Simulation summary

crystal; symmetry; case; method; remark; result
initially bare Ir(111), after adsorbing 3.9 Cl per nm²; -; 0.76 nm² cell; r²SCAN+rVV10; this method missed its lab check on level shifts; "work function (WF) 5.03 eV; work function shift with respect to the unmodified surface -0.62 eV"
single-atom Hf on a suspended graphene sheet with a 4N-substituted divacancy rim; -; where it lands, in a periodic sheet of 70 atoms; r²SCAN+rVV10; -; Φ (atom side) 3.73 eV
CN adsorbed on Ru(10-15); -; 1.35 nm² cell; rev-vdW-DF2; "the surface itself rearranges; a forced packing, past saturation"; "Φ(θ = 17.7 nm⁻²) 9.22 eV; mean Bader partial charge summed over each adsorbate, at 17.7 adsorbates per square nanometer -0.48 e"
platinum; No. 225; freestanding [111]-oriented nanowire, 0.73 nm in diameter,, 19 atoms per repeat; RPBE on rescaled PBEsol geometries; this method missed its lab check on elements' work functions; WF 4.92 eV
molybdenum phosphide; No. 187; freestanding [2-1-10]-oriented nanowire, 0.48 nm in diameter,, 4 atoms per repeat, as Mo2P2; r²SCAN; this method missed its lab check on elements' work functions; WF 4.46 eV
cobalt disilicide; No. 225; freestanding [110]-oriented nanowire, 1.01 nm in diameter,, 24 atoms per repeat, as Co8Si16; r²SCAN; "this method missed its lab check on elements' work functions; magnetic here, unlike the bulk, perhaps spuriously"; WF 4.75 eV
O adatom overlayer on Al/Co-terminated CoAl(110); -; 0.91 nm² cell; rev-vdW-DF2; "the surface itself rearranges; the program warned about an electronic state"; "Φ(θ = 13.2 nm⁻²) 5.11 eV; mean Bader partial charge summed over each adsorbate, at 13.2 adsorbates per square nanometer -1.52 e"
titanium adatom layer on the TiN(100) surface exposing both nitrogen and titanium; -; 1.07 nm² cell; rev-vdW-DF2; lies above a mixture of thinner and denser layers in rev-vdW-DF2; "Φ(θ = 3.7 nm⁻²) 3.29 eV; mean Bader partial charge summed over each adsorbate, at 3.7 adsorbates per square nanometer 0.32 e; Φ(θ = 5.6 nm⁻²) 3.48 eV; mean Bader partial charge summed over each adsorbate, at 5.6 adsorbates per square nanometer 0.33 e; Φ(θ = 9.3 nm⁻²) 3.81 eV; mean Bader partial charge summed over each adsorbate, at 9.3 adsorbates per square nanometer 0.36 e"
aluminum; No. 225; suspended (111)-oriented film, 0.69 nm in thickness,, 3 atomic layers; PBEsol on rescaled r²SCAN geometries; this method missed its lab check on elements' work functions; WF 3.91 eV
bare W(110); -; full inhibitor layer of (dimethylamino)dimethyl(octyl)silane (bound by SiMe2(nOct)(NMe2) → SiC11H26N* + CH3*), 1.48 nm² cell, 1.3 molecules per nm²; r²SCAN+rVV10; this form may be reached only by further steps; surface work function 3.19 eV
acetylacetonate (acac) adlayer on Mo(110); -; 1.12 nm² cell, acac: acetylacetonate; rev-vdW-DF2; a forced packing, past saturation; "Φ(θ = 4.5 nm⁻²) 3.83 eV; mean Bader partial charge summed over each adsorbate, at 4.5 adsorbates per square nanometer -1.39 e"
copper; No. 225; freestanding [100]-oriented nanowire, 0.45 nm in diameter,, 5 atoms per repeat; RPBE on rescaled r²SCAN geometries; this method missed its lab check on elements' work functions; WF 4.11 eV
adsorbed layer of SiH on Si-terminated MnP-type RhSi(011), indexed with b < a < c; -; 1.58 nm² cell; rev-vdW-DF2; -; "Φ(θ = 13.3 nm⁻²) 4.54 eV; mean Bader partial charge summed over each adsorbate, at 13.3 adsorbates per square nanometer 0.14 e"
palladium silicide; No. 189; freestanding [2-1-10]-oriented nanowire, 0.58 nm in diameter,, 12 atoms per repeat, as Pd8Si4; PBEsol on rescaled r²SCAN geometries; "this method missed its lab check on elements' work functions; partly reconstructed from the ideal cut; counted from a Fermi level inside its gap"; WF 4.54 eV
an adlayer of Me-amd on Ni/Si-terminated NiSi(010) (axes b < a < c); -; 1.73 nm² cell, Me-amd: N,N'-dimethylacetamidinate; rev-vdW-DF2; -; "Φ(θ = 0.6 nm⁻²) 3.98 eV; mean Bader partial charge summed over each adsorbate, at 0.6 adsorbates per square nanometer -0.87 e; Φ(θ = 1.2 nm⁻²) 3.23 eV; mean Bader partial charge summed over each adsorbate, at 1.2 adsorbates per square nanometer -0.90 e; Φ(θ = 1.7 nm⁻²) 2.65 eV; mean Bader partial charge summed over each adsorbate, at 1.7 adsorbates per square nanometer -0.93 e"
NH₃/IrAl(110), Al/Ir-terminated surface; -; 1.02 nm² cell; rev-vdW-DF2; -; "Φ(θ = 1.0 nm⁻²) 4.24 eV; mean Bader partial charge summed over each adsorbate, at 1.0 adsorbates per square nanometer -0.04 e; Φ(θ = 2.0 nm⁻²) 3.52 eV; mean Bader partial charge summed over each adsorbate, at 2.0 adsorbates per square nanometer 0.04 e; Φ(θ = 2.9 nm⁻²) 3.05 eV; mean Bader partial charge summed over each adsorbate, at 2.9 adsorbates per square nanometer 0.04 e"
SiCl adsorbed on Rh(211); -; 1.07 nm² cell; rev-vdW-DF2; -; "Φ(θ = 0.9 nm⁻²) 5.32 eV; mean Bader partial charge summed over each adsorbate, at 0.9 adsorbates per square nanometer 0.56 e; Φ(θ = 2.8 nm⁻²) 5.54 eV; mean Bader partial charge summed over each adsorbate, at 2.8 adsorbates per square nanometer 0.56 e; Φ(θ = 3.7 nm⁻²) 5.52 eV; mean Bader partial charge summed over each adsorbate, at 3.7 adsorbates per square nanometer 0.61 e"
scandium trialuminide; No. 221; freestanding [100]-oriented nanowire, 0.65 nm in diameter,, 8 atoms per repeat, as Al6Sc2; r²SCAN; this method missed its lab check on elements' work functions; WF 3.74 eV
titanium disilicide; No. 70; freestanding [010]-oriented nanowire, 0.81 nm in diameter,, with a the shortest axis and c the longest, 30 atoms per repeat, as Ti10Si20; PBEsol on rescaled r²SCAN geometries; "this method missed its lab check on elements' work functions; partly reconstructed from the ideal cut"; WF 3.89 eV
layer of atomically adsorbed bromine on the (110) face of tetragonal MoSi₂ terminated by molybdenum and silicon; -; 1.25 nm² cell; rev-vdW-DF2; -; "Φ(θ = 6.4 nm⁻²) 5.87 eV; mean Bader partial charge summed over each adsorbate, at 6.4 adsorbates per square nanometer -0.42 e; Φ(θ = 7.2 nm⁻²) 5.65 eV; mean Bader partial charge summed over each adsorbate, at 7.2 adsorbates per square nanometer -0.43 e"
RuAl; Pm-3m; free-standing 1.05 nm thick (110) film, 5 atomic layers, with 7.9 Cl atoms/nm² adsorbed in an ordered layer on the top face; RPBE on rescaled r²SCAN geometries; this method missed its lab check on elements' work functions; electron work function W, mean of the top and bottom sides 4.60 eV
adlayer of NbCp on Si-terminated NbSi2(10-12); -; 1.53 nm² cell; rev-vdW-DF2; "the surface itself rearranges; may be far too high, as forms that rebuild the surface were set aside"; "Φ(θ = 3.3 nm⁻²) 3.87 eV; mean Bader partial charge summed over each adsorbate, at 3.3 adsorbates per square nanometer 0.50 e; Φ(θ = 3.9 nm⁻²) 3.72 eV; mean Bader partial charge summed over each adsorbate, at 3.9 adsorbates per square nanometer 0.45 e"
CH adlayer on the Si-terminated WSi₂(112) surface (tetragonal phase); -; 1.24 nm² cell; rev-vdW-DF2; the surface itself rearranges; "Φ(θ = 8.8 nm⁻²) 3.99 eV; mean Bader partial charge summed over each adsorbate, at 8.8 adsorbates per square nanometer -1.78 e; Φ(θ = 11.3 nm⁻²) 3.96 eV; mean Bader partial charge summed over each adsorbate, at 11.3 adsorbates per square nanometer -1.72 e"
an adlayer of N(CH3)2 on Al-terminated γ-TiAl(110); -; 1.37 nm² cell; rev-vdW-DF2; -; "Φ(θ = 0.7 nm⁻²) 3.93 eV; mean Bader partial charge summed over each adsorbate, at 0.7 adsorbates per square nanometer -0.94 e; Φ(θ = 1.5 nm⁻²) 3.66 eV; mean Bader partial charge summed over each adsorbate, at 1.5 adsorbates per square nanometer -0.95 e; Φ(θ = 2.2 nm⁻²) 3.44 eV; mean Bader partial charge summed over each adsorbate, at 2.2 adsorbates per square nanometer -0.95 e"
S-covered NiAl(110) at a coverage of 13.0 S atoms/nm², starting from the clean surface; -; 0.92 nm² cell; r²SCAN+rVV10; "a rebuilt layer, which a real surface needn't reach; this method missed its lab check on level shifts"; "work function (WF) 5.41 eV; work function shift with respect to the unmodified surface 0.54 eV"
Au; Fm-3m; free-standing 1.07 nm diameter [100] nanowire, 21 atoms per repeat; PBEsol on rescaled r²SCAN geometries; this method missed its lab check on elements' work functions; WF 5.08 eV
B-covered Ni(111) surface (atomic B adlayer); -; 0.85 nm² cell; rev-vdW-DF2; lies above a mixture of thinner and denser layers in rev-vdW-DF2; "Φ(θ = 16.5 nm⁻²) 5.18 eV; mean Bader partial charge summed over each adsorbate, at 16.5 adsorbates per square nanometer -0.04 e; Φ(θ = 18.9 nm⁻²) 5.47 eV; mean Bader partial charge summed over each adsorbate, at 18.9 adsorbates per square nanometer -0.02 e"
platinum silicide; No. 62; suspended (010)-oriented film, 0.9 nm in thickness,, 5 atomic layers; r²SCAN; this method missed its lab check on elements' work functions; WF 5.02 eV
PtAl; P213; free-standing 0.61 nm diameter [110] nanowire, 14 atoms per repeat, as Al7Pt7; RPBE on rescaled r²SCAN geometries; "this method missed its lab check on elements' work functions; partly reconstructed from the ideal cut"; WF 4.45 eV
pseudomorphic V on W(110); -; 1 monolayer; r²SCAN+rVV10; -; "work function (WF) 4.52 eV; nearest-neighbour distance between first-layer atoms and substrate W atoms 2.56 Å; first-layer Bader charge per atom 0.31 e; surface-layer spin moment per atom, magnitude, from Hirshfeld analysis 0.78 μB; ε_d − E_F (top layer) 0.64 eV"
pseudomorphic Rh on V(110); -; 1 monolayer; r²SCAN+rVV10; the slab's magnetism may be an artefact; "work function (WF) 4.62 eV; nearest-neighbour distance between first-layer atoms and substrate V atoms 2.52 Å; first-layer Bader charge per atom -0.49 e; surface-layer spin moment per atom, magnitude, from Hirshfeld analysis 0.00 μB; ε_d − E_F (top layer) -1.96 eV"
pseudomorphic Au/Os(0001); -; 1 monolayer; r²SCAN+rVV10; -; "work function (WF) 5.26 eV; nearest-neighbour distance between first-layer atoms and substrate Os atoms 2.92 Å; first-layer Bader charge per atom -0.11 e; surface-layer spin moment per atom, magnitude, from Hirshfeld analysis 0.00 μB; ε_d − E_F (top layer) -4.19 eV"